r²SCAN+rVV10 run on methyl-terminated amorphous SiO2 with residual OH (2.8 Si-CH3 and 1.4 OH per nm²), a model of SiOCH, reaction O-H* + HfCp2Cl2 → O-Hf(C5H5)2Cl* + HCl (HfCp2Cl2 = dichlorobis(cyclopentadienyl)hafnium), simulation cell cross-section 1.45 nm² (remark: one patch of a glass that a learned potential made; the slab may have a lower form) finished: interatomic distance across the newly formed Hf–O bond in the relaxed product = 1.99 angstrom
r²SCAN+rVV10 run on amorphous HfO2 with 6.7×10¹⁴ OH/cm², reaction OH* + iPrOH → OiPr* + H2O (iPrOH = isopropanol), simulation cell cross-section 1.19 nm² (remark: one patch of a glass that a learned potential made) finished: interatomic distance across the newly formed Hf–O bond in the relaxed product = 2.00 angstrom